SrCu2As2 [P4/nmm]; r²SCAN; width of the spectral range with hyperbolic behavior 0.39 eV; CIE 1976 a,b chroma 12; color coordinate L* 61; color coordinate a* 5; colour coordinate b* -11; plasma energy (minimum over polarisation directions) 2.46 eV